First-principles data

At the r2SCAN+rVV10 level, an O atom (in C2H3O2; bonded to C, and to Si of the surface) of reacted acetic acid (split into C2H3O2 (on Si) and H (on O)) on amorphous SiO2 after drying, with 1.4 free OH/nm² and exposed, strained Si centers (coverage 0.69 per nm²) (remark: one small patch, and a learned potential made the glass; the surface is metastable, as it has a lower form; other products may be lower) shows a bonded O–C distance of 1.36 angstrom, a length of the O-Si bond to the substrate of 1.66 angstrom and a z coordinate relative to the highest non-hydrogen atom of the slab without adsorbate of 0.5 angstrom.